Calculated properties

tetragonal CsSn2Br5 [I4/mcm] by r²SCAN+rVV10 → valence-band-edge weight projected onto tin s orbitals 24 %